Relaxed structures from a DFT study of a free-standing (111) film of 5 cation layers cut from polar orthorhombic (Pca21) ZrO2; polar axis c, with 4 × (O replaced by 2 F) on each face per 46 Å² cell

They can include metastable forms, forms that only their symmetry keeps from distorting, and reference structures, such as a clean host or a free molecule. Many lattices were held, and may come from another functional. Learned potentials proposed many of the starting structures, and made any amorphous part.

A film (16 F, 32 O and 20 Zr atoms), relaxed in r2SCAN+rVV10:
68
Lattice="7.1749 0 0 3.5716 6.3778 0 0 0 31.3" pbc="T T F"
F 3.537 4.6 6.991
F 5.975 1.755 7.732
F 8.321 3.155 8.212
F 5.814 4.507 8.373
F 0.766 0.277 8.849
O 3.697 2.527 8.848
O 8.913 5.686 8.76
Zr 3.547 4.609 8.86
Zr 5.236 1.285 9.419
Zr 1.95 1.797 9.615
Zr 7.409 4.63 9.63
O 3.402 0.255 10.098
F 6.863 2.537 10.089
O 9.235 3.727 10.426
F 4.903 4.672 10.591
F 6.358 0.125 10.904
O 4.618 2.095 11.474
O 1.605 1.412 11.585
O 7.222 4.6 11.768
Zr 3.544 0.468 12.391
Zr 5.373 3.675 12.545
Zr 8.895 3.392 12.612
O 3.401 4.522 12.723
Zr 7.265 0.237 12.797
O 6.993 2.295 13.215
O 5.523 5.779 13.29
O 5.217 0.104 13.393
O 2.93 2.026 13.682
O 8.289 4.062 14.49
O 5.182 3.506 14.576
O 7.277 0.227 14.903
Zr 7.086 2.468 15.401
O 3.418 0.107 15.514
Zr 8.964 5.733 15.531
Zr 5.297 5.396 15.603
Zr 3.596 2.263 15.682
O 5.457 1.46 16.174
O 3.372 4.306 16.244
O 1.617 2.025 16.347
O 6.565 4.048 16.665
O 4.839 5.994 17.53
O 8.709 5.653 17.571
O 3.644 2.117 17.863
O 6.992 2.054 18.444
Zr 3.466 4.513 18.423
Zr 1.785 1.396 18.489
Zr 7.088 4.313 18.631
Zr 5.278 1.04 18.666
O 8.949 3.523 18.888
O 5.126 3.871 19.386
O 6.88 6.23 19.434
O 10.222 6.039 19.727
O 4.737 1.569 20.531
F 1.897 1.669 20.581
F 7.202 3.713 20.739
Zr 3.381 0.354 21.612
Zr 5.188 3.306 21.583
O 5.277 5.459 21.656
O 3.22 3.837 21.789
Zr 10.461 5.963 21.904
F 6.987 1.697 21.959
O 8.404 5.454 22.112
Zr 8.505 3.299 22.525
F 4.528 1.78 22.884
F 2.135 1.397 22.974
F 6.506 3.713 23.161
F 3.447 6.071 23.796
F 8.895 3.666 24.309

A film (16 F, 32 O and 20 Zr atoms), relaxed in r2SCAN+rVV10:
68
Lattice="7.1749 0 0 3.5716 6.3778 0 0 0 31.4" pbc="T T F"
F 3.549 4.537 6.993
F 5.986 1.695 7.735
F 8.333 3.095 8.208
F 5.823 4.442 8.373
F 0.777 0.212 8.849
O 3.705 2.462 8.849
O 8.923 5.624 8.76
Zr 3.557 4.546 8.862
Zr 5.247 1.222 9.421
Zr 1.957 1.736 9.614
Zr 7.419 4.565 9.625
O 3.408 0.19 10.096
F 6.879 2.472 10.082
O 2.067 3.665 10.426
F 4.907 4.605 10.593
F 6.371 0.062 10.908
O 4.636 2.028 11.468
O 1.61 1.354 11.585
O 7.226 4.531 11.764
Zr 3.547 0.395 12.37
Zr 8.89 3.331 12.612
Zr 5.376 3.61 12.551
O 3.401 4.456 12.737
Zr 7.272 0.186 12.812
O 6.996 2.233 13.236
O 5.531 5.719 13.284
O 5.215 0.029 13.386
O 2.955 1.964 13.657
O 8.277 3.99 14.5
O 5.203 3.453 14.586
O 0.11 0.161 14.913
O 3.423 0.042 15.507
Zr 7.084 2.437 15.476
Zr 8.974 5.663 15.504
Zr 3.616 2.189 15.624
Zr 5.314 5.338 15.622
O 5.443 1.375 16.142
O 3.363 4.229 16.195
O 1.66 1.939 16.321
O 6.528 3.999 16.729
O 8.71 5.567 17.544
O 4.801 5.931 17.55
O 3.704 2.124 17.85
O 6.961 1.977 18.309
Zr 3.452 4.345 18.322
Zr 1.79 1.357 18.442
Zr 5.297 0.955 18.594
O 8.906 3.403 18.808
Zr 7.087 4.262 18.803
O 5.103 3.924 19.453
O 6.949 6.352 19.464
O 10.079 5.795 19.642
F 1.157 1.118 20.426
F 3.22 2.476 20.581
O 5.369 1.397 20.652
O 7.198 3.725 20.838
Zr 3.469 0.64 21.515
Zr 5.226 3.403 21.543
Zr 10.333 6.31 21.56
F 5.383 5.67 21.76
O 3.331 4.351 22.124
O 8.413 5.75 22.225
Zr 8.498 3.625 22.544
F 7.059 1.603 22.671
F 2.213 1.694 22.773
F 4.522 1.984 22.854
F 6.4 3.929 23.173
F 8.667 3.839 24.407

A film (16 F, 32 O and 20 Zr atoms), relaxed in r2SCAN+rVV10:
68
Lattice="7.1749 0 0 3.5716 6.3778 0 0 0 32.6" pbc="T T F"
F 3.438 4.614 7.024
F 5.873 1.766 7.775
F 8.216 3.164 8.249
F 5.707 4.516 8.415
O 8.814 5.695 8.801
F 0.655 0.287 8.892
O 3.592 2.535 8.88
Zr 3.446 4.616 8.894
Zr 5.131 1.295 9.459
Zr 1.846 1.805 9.652
Zr 7.308 4.639 9.667
O 3.297 0.265 10.128
F 6.755 2.549 10.131
O 9.129 3.731 10.467
F 4.785 4.687 10.636
F 6.231 0.14 10.959
O 4.496 2.112 11.515
O 1.498 1.41 11.62
O 7.118 4.617 11.801
Zr 3.434 0.474 12.424
Zr 8.785 3.396 12.649
Zr 5.266 3.685 12.59
Zr 7.164 0.247 12.843
O 3.285 4.534 12.778
O 6.888 2.308 13.242
O 5.423 5.781 13.343
O 5.1 0.136 13.45
O 2.801 2.023 13.727
O 8.15 4.088 14.519
O 5.073 3.488 14.616
O 7.172 0.25 14.934
Zr 6.973 2.491 15.444
O 3.311 0.115 15.618
Zr 8.875 5.733 15.558
Zr 3.49 2.252 15.718
Zr 5.185 5.401 15.678
O 3.264 4.299 16.226
O 5.367 1.441 16.273
O 1.499 2.086 16.396
O 6.401 4.041 16.74
O 4.571 6.059 17.546
O 8.674 5.563 17.605
O 3.575 2.232 17.897
Zr 3.352 4.452 18.394
Zr 5.138 1.045 18.65
Zr 1.673 1.387 18.598
O 6.841 2.099 18.631
Zr 7.099 4.271 18.724
O 8.905 3.431 19.058
O 6.839 6.325 19.175
O 5.035 4.042 19.441
O 9.925 5.946 19.803
O 1.408 0.94 20.579
O 4.563 1.658 20.569
O 7.118 4.35 20.844
Zr 3.21 0.039 21.275
Zr 5.438 3.374 21.437
F 3.208 3.951 21.614
Zr 10.646 6.258 21.646
O 5.221 5.361 22.14
F 6.71 1.826 22.188
F 8.585 6.139 22.289
F 2.729 1.471 22.895
F 4.773 3.015 23.395
F 8.009 3.645 23.577
Zr 2.717 3.373 23.748
F 3.206 5.344 23.741
F 2.877 2.956 25.576
